First-principles data

Formula & Symmetry & Case & Theory & Remark & Result \\
\hline
m-zirconium oxide & - & (H_i–Nb_Zr) defect complex, charge 0, C1 symmetry, local vibrational mode: the highest of 3, mainly a stretch of Nb-H & PBEsol at r²SCAN's lattice & - & ν_harm 1773 cm^-1 \\
adsorbed PH3 on Si-terminated NiSi2(111) & - & - & optB88-vdW//rev-vdW-DF2 & the same calculation in rev-vdW-DF2 missed its lab check & adsorption energy E_ads (negative = bound) -0.38 eV \\
β-gallia & - & (N_O–Li_Ga) defect complex, most favourable atomic arrangement for each defect charge & r²SCAN & not checked against measurements & relaxation volume in charge state +1 with the Fermi level at the valence band maximum 5.4 Å³; relaxation volume in charge state +1 with the Fermi level at the conduction band minimum 12.6 Å³ \\
gas-phase dissociation TiCp(NH2)2 → TiCp(NH2) + NH2 & - & - & B2GP-PLYP-D3(BJ)//ωB97X-D3(BJ) & not checked against measurements & 0 K bond dissociation energy 3.90 eV \\
an isolated pair of neutral Cl and Br atoms & - & lowest electronic state found, classical scattering by the repulsive part of the potential, Br striking Cl at rest, by laboratory energy & scalar-relativistic r²SCAN & not checked against measurements & nuclear stopping cross section at 325 eV 538 eV Å²; nuclear stopping cross section at 976 eV 957 eV Å²; nuclear stopping cross section at 3254 eV 1540 eV Å²; nuclear stopping cross section at 9762 eV 2210 eV Å² \\
gaseous (CF3)2CO & - & name: hexafluoroacetone & binary-encounter-Bethe (BEB) theory on Hartree-Fock orbitals with an ωB97M-V threshold & not checked against measurements & position of the maximum in the electron ionisation cross-section 124 eV \\
the gas-phase dissociation TiCl(NH2)3⁻ → TiCl(NH2)2⁻ + NH2 & - & - & ωB97M-V//ωB97X-D3(BJ) & not checked against measurements; unsure, as CCSD(T) disagrees; a ground state's spin is unsure & energy change on dissociation at 0 K 3.82 eV \\
metallic rhodium (Rh) & Fm-3m, No. 225 & unsupported (100) film with a thickness of 1.71 nm, made, thickness 9 ML, temperature 300 K, current direction [011] & PBEsol on rescaled r²SCAN geometries & not checked against measurements & ballistic conductance per width G/W at -0.2 eV relative to the Fermi level 39.8 G₀/nm; ballistic conductance per width G/W at -0.1 eV relative to the Fermi level 37.9 G₀/nm; ballistic conductance per width G/W at +0.1 eV relative to the Fermi level 41.6 G₀/nm; ballistic conductance per width G/W at +0.2 eV relative to the Fermi level 40.9 G₀/nm \\
S-covered Ir(111) at a coverage of 1.3 S atoms/nm², starting from the clean surface & - & cell area 0.76 nm² & r²SCAN+rVV10 & this method missed its lab check on level shifts & Φ 5.49 eV; change in surface work function compared with the surface before modification -0.16 eV \\
the gas-phase dissociation BMe(NEtMe)⁺ → BMe + NEtMe⁺ (rearranged) & - & - & ωB97M-V//ωB97X-D3(BJ) & not checked against measurements & energy change on dissociation at 0 K 3.79 eV \\
reaction Ru(C6H6)(chd)(g) + 5 H2(g) → Ru(s) + 6 C2H4(g) & - & chd: 1,3-cyclohexadiene & optB88-vdW//rev-vdW-DF2 & this method missed its lab check, putting depositions too far uphill & electronic energy of reaction 0.16 eV; reaction free energy at 200 °C with each gas at 1 bar -0.32 eV; reaction free energy at 300 °C with each gas at 1 bar -0.55 eV; reaction free energy at 400 °C with each gas at 1 bar -0.75 eV \\
Cu-for-Al substitution at the (112)[1-10] symmetric tilt grain boundary in the θ phase CuAl2 & - & Γ = 1/0.83 nm⁻² (antisite atoms) & RPBE & not checked against measurements; the fracture surfaces are metastable & change in interfacial cohesion per antisite atom from the Rice-Wang thermodynamic model (negative = embrittling), antisite atom staying in the site where the cleavage finds it 0.36 eV \\